Simulation summary

Q: What does HSE06 with spin–orbit coupling give for n-type conduction in rubidium tetracyanoplatinate [Imma, No. 74]?
A: The thermoelectric power (TEP) at 600 K with doping of 1e+18 per cubic centimetre is -593 uV/K, the thermoelectric power (TEP) at 600 K with doping of 1e+19 per cubic centimetre is -396 uV/K, the thermoelectric power (TEP) at 600 K with doping of 1e+20 per cubic centimetre is -213 uV/K and the thermoelectric power (TEP) at 600 K with doping of 1e+21 per cubic centimetre is -55 uV/K.